Calculated properties

At the DFT-PBE level, hexagonal lithium indate (P6$_{3}$/mmc, no. 194) (P = 4 GPa) shows an enthalpy relative to the P-6m2 structure of 57.75 meV/atom.